antimony trisulfide (Sb₂S₃) in C2/m, sheet, 1 monolayer by PBE+D3 -> E_vac − E_VBM 5.96 eV
SnGeSSe in P2₁/m, sheet, 2-layer by LDA -> E_vac − E_VBM 4.94 eV
SrCaSi (001) surface in Pnma, 9.0 Å thick layer by GGA-PBE -> E_vac − E_VBM 1.56 eV
Mg2PCl in P3m1, (11-20) surface, 7.9 Å film by GGA-PBEsol -> E_vac − E_VBM 5.03 eV
Sc₅InN₆ (010) surface in C2/m, 14.5 Å thick layer by GGA-PBE -> E_vac − E_VBM 3.60 eV
ordered MoTe₁.₂₅Se₀.₇₅, sheet by GGA-PBEsol (remark: doubtful) -> E_vac − E_VBM 5.12 eV
ordered Al₀.₅In₀.₅N (112̄0) surface in R3m, 4.9 Å thick layer by GGA-PBEsol -> E_vac − E_VBM 4.97 eV
LiI in Fm-3m, (110) surface, 4.3 Å film by r2SCAN+D3(BJ) -> E_vac − E_VBM 6.40 eV [observed: LiI (Fm-3m): ionisation energy = 7.3 eV (photoemission threshold)]
Cd₂P₃I (001) surface in C2/c, 7.4 Å thick layer by revPBE (remark: doubtful: a missing or small moment may come from starting with too little spin, or none) -> E_vac − E_VBM 4.68 eV
indium arsenide (InAs), (110) film, film thickness ~11 Å by GGA-PBE -> E_vac − E_VBM 4.84 eV
fergusonite yttrium niobate (110) surface in C2/c, 9.5 Å thick layer by HSE06@PBE -> E_vac − E_VBM 6.47 eV
HInO₂ (100) surface in Pmn2₁, 6.7 Å thick layer by r2SCAN+rVV10 -> E_vac − E_VBM 6.94 eV
thortveitite-type indium disilicate (110) surface, 15.4 Å thick layer by LDA -> E_vac − E_VBM 7.60 eV
CsCl-type RbI in Pm-3m, (110) surface, 18.5 Å film by GGA-PBEsol -> E_vac − E_VBM 4.98 eV [observed: RbI (Fm-3m): ionisation energy = 7.12 eV (photoelectric threshold)]
LiBaBi (101̄0) surface in P6̄2m, 21.8 Å thick layer by GGA-PBE -> E_vac − E_VBM 2.62 eV
aluminum nitride (AlN), (112̄0) surface plane, 7.8 Å thick layer by HSE03 -> E_vac − E_VBM 6.33 eV [observed: AlN (P63mc): ionisation energy = 9.5 eV (air-exposed epitaxial film, unchanged after sputter and anneal, synchrotron ARUPS)]